DFT results

Co2PtSiGe (space group Amm2) (external pressure of 2 GPa) was studied in DFT (PBEsol), where its mean density of states in a window of roughly ±0.4 eV centred on E_F equals 0.798 states/eV per atom and its maximum atom-resolved spin moment equals 0.884 Bohr magnetons.
Co6NiTa2V2 (space group P3m1) was studied in DFT-LDA, where its mean density of states in a window of roughly ±0.4 eV centred on E_F equals 0.950 states/eV per atom.
Within r2SCAN meta-GGA, MnIr4Ge6 (space group I-42m) (in the unit cell of MnCo4Ge6) is found to have a mean density of states in a window of roughly ±0.4 eV centred on E_F of 0.185 states/eV per atom, a DOS spin polarization near E_F of -20.50 %, a G_H of 94.57 GPa, a VRH Young's modulus of 261.3 GPa, a c11 of 523.8 GPa and a c12 of 306.5 GPa.
Ca8Pd6CuAg (space group Fmm2) (biaxial ε_∥ = -1.5%, (100) plane) was studied in r2SCAN meta-GGA, where its mean density of states in a window of roughly ±0.4 eV centred on E_F equals 0.354 states/eV per atom, its elastic strain energy equals 3.169 meV atom⁻¹ and its ⟨σ_∥⟩ (tension positive) equals -1.287 GPa.
Within DFT (PBEsol), PdPtAu7 (space group P-31m) is found to have a mean density of states in a window of roughly ±0.4 eV centred on E_F of 0.398 states/eV per atom.
Within DFT-LDA, Ba3SrFe2Se9 (space group P3m1) (at 6 GPa) (remark: not the ground state) is found to have a mean density of states in a window of roughly ±0.4 eV centred on E_F of 0.820 states/eV per atom, a DOS spin polarization near E_F of -6.19 % and a maximum atom-resolved spin moment of 2.341 Bohr magnetons.
SnAg3Au3In5 (space group P3m1) was studied in N12 (remark: doubtful), where its mean density of states in a window of roughly ±0.4 eV centred on E_F equals 0.401 states/eV per atom.
VZr3Se5Te3 (space group P3m1) (in the unit cell of VPt3Se5Te3) was studied in rVV10, where its mean density of states in a window of roughly ±0.4 eV centred on E_F equals 0.456 states/eV per atom, its DOS spin polarization near E_F equals 39.58 % and its maximum atom-resolved spin moment equals 1.525 Bohr magnetons.
NbWMn2 (space group Fm-3m) was studied in r2SCAN meta-GGA, where its mean density of states in a window of roughly ±0.4 eV centred on E_F equals 0.756 states/eV per atom.
VO (space group R-3m) (started as R-3m) was studied in N12, where its mean density of states in a window of roughly ±0.4 eV centred on E_F equals 0.704 states/eV per atom.
W3NbSe8 (space group P-6m2) was studied in r2SCAN-L, where its mean density of states in a window of roughly ±0.4 eV centred on E_F equals 0.239 states/eV per atom.
ZrSi7C3Ge5 (space group R3m) was studied in r2SCAN meta-GGA, where its mean density of states in a window of roughly ±0.4 eV centred on E_F equals 0.145 states/eV per atom.
Within DFT (PBEsol), Zr6Co4AgAu (space group I4/mmm) (+1% uniaxial deformation along [001]) is found to have a mean density of states in a window of roughly ±0.4 eV centred on E_F of 1.117 states/eV per atom, an elastic strain energy of 0.361 meV atom⁻¹ and a σ_uniaxial (tensile > 0) of 0.750 GPa.
NbNiSi (space group Pnma) was studied in r2SCAN meta-GGA, where its mean density of states in a window of roughly ±0.4 eV centred on E_F equals 0.587 states/eV per atom.
Within PBEsol+U, NaLiAuF6 (space group P-31c) (on the lattice of NaLiCuF6) (remark: doubtful: the average over energy may be far from the value at the Fermi level itself, and can even change the other way) is found to have a mean density of states in a window of roughly ±0.4 eV centred on E_F of 0.609 states/eV per atom.
Within DFT (PBEsol), Sn3Pb3C4Ge2 (space group Pmm2) is found to have a mean density of states in a window of roughly ±0.4 eV centred on E_F of 0.183 states/eV per atom.
Within r2SCAN+D3(BJ), C20H20AsF6O4S12 (space group P-1) (external pressure of 3 GPa) is found to have a mean density of states in a window of roughly ±0.4 eV centred on E_F of 0.063 states/eV per atom.
Sn2Si4C5Ge (space group Pmm2) (at 5 GPa) was studied in HSE06 hybrid DFT, where its mean density of states in a window of roughly ±0.4 eV centred on E_F equals 0.050 states/eV per atom.
Sr2CaLaNi8 (space group R3m) (at 12 GPa) was studied in DFT (PBEsol), where its mean density of states in a window of roughly ±0.4 eV centred on E_F equals 0.652 states/eV per atom.
RhNiCu2Al4 (space group Imma) was studied in r2SCAN meta-GGA, where its mean density of states in a window of roughly ±0.4 eV centred on E_F equals 0.290 states/eV per atom and its E − E(Amm2 ordering) equals 0.048 meV atom⁻¹.
Ru4FeAl3 (space group P4/mmm) was studied in DFT (PBEsol), where its mean density of states in a window of roughly ±0.4 eV centred on E_F equals 0.654 states/eV per atom and its maximum atom-resolved spin moment equals 2.442 Bohr magnetons.
LaSb2 (lanthanum diantimonide) (space group P4/nmm) was studied in rMS-RPBEl, where its mean density of states in a window of roughly ±0.4 eV centred on E_F equals 0.691 states/eV per atom.
Within r2SCAN+rVV10, TiNbCo2Cu (space group P42/mnm) is found to have a mean density of states in a window of roughly ±0.4 eV centred on E_F of 0.775 states/eV per atom.
Within GFN1-xTB (tight binding), HfTi3Se8 (space group C2/m) (remark: doubtful: it relaxed to a cell whose proportions differ from the given one's by over 8%) is found to have a mean density of states in a window of roughly ±0.4 eV centred on E_F of 1.657 states/eV per atom.